When the etch step (*Ge)GeF3 + HF(g) → *GeH + GeF4(g) (HF breaking the last Ge-Ge back bond; once the site has reacted with 2 HF) on Ge(111), with one H on each top Ge atom (1.25 nm² cell) is calculated with rev-vdW-DF2//r2SCAN+rVV10 (remark: r2SCAN+rVV10 missed its lab check on barriers; a barrierless path may exist; other bonds change too), the intrinsic activation barrier (referenced to the adsorbed reactants) is 1.94 eV and the saddle-point energy relative to the separated-reactant asymptote is 1.57 eV.

We ran r2SCAN+rVV10 on individual In atom on a substrate-free, vacancy-free h-BN single layer (remark: not checked against measurements) and found that its trans-sheet penetration energy barrier measured from the as-landed position is 9.01 eV.